Computed values

Al₃Ti in I4/mmm, randomly located titanium vacancy defects (V_Ti), D0₂₂-type, defect concentration 12% on the titanium sublattice, 3.1 per 100 sites overall by DFT (PBEsol) => typical distance from Ti to the nearest Ti 3.80 Å, typical distance from Ti to the nearest Al 2.70 Å, typical distance from Al to the nearest Al 2.68 Å
Si₂Ti in Cmcm, random substitution of silicon by titanium, defect-to-lattice-site ratio 12.1:100, corresponding to 18% of the silicon positions by DFT (PBEsol) (remark: a cell changed shape, which a film might not allow) => typical distance from Ti to the nearest Ti 2.70 Å, typical distance from Ti to the nearest Si 2.55 Å, typical distance from Si to the nearest Si 2.48 Å
NTa₂ in P3̄m1, random substitution of tantalum by titanium, defect-to-lattice-site ratio 3.0:100, corresponding to 5% of the tantalum positions by DFT (PBEsol) => typical distance from Ti to the nearest Ti 3.45 Å, typical distance from Ti to the nearest N 2.09 Å, typical distance from Ti to the nearest Ta 2.97 Å, typical distance from N to the nearest N 3.07 Å, typical distance from N to the nearest Ta 2.15 Å, typical distance from Ta to the nearest Ta 2.95 Å